Calculated properties

1. Ta<sub>2</sub>WB<sub>2</sub> (No. 127): PET-OMat-S (machine-learned potential) lowest optical phonon at the zone centre (negative if imaginary) 136.2 cm⁻¹